Simulation summary

Crystal; Space group; Case; Functional; Index of refraction of the film at 430 nm; Film k at 430 nm
TiNb2O3; P4/mmm; gap: HSE06, wavelength: 430, period: 100, width: 30, height: 150; r2SCAN+U, with independent particles; 2.11; 2.37